Calculated properties

## Sr2AlV11O22 (space group Amm2)
r²SCAN+U results
net magnetic moment: 0.00 μB/atom

## InCrSe2 (space group R3m)
r2SCAN results
net magnetic moment: 0.76 μB/atom

## Li5Fe3Sn2O10 (space group P-1)
r²SCAN+U results
net magnetic moment: 0.00 μB/atom

## Fr2ReBr6 (space group Fm-3m)
r²SCAN+rVV10 results
net magnetic moment: 0.00 μB/atom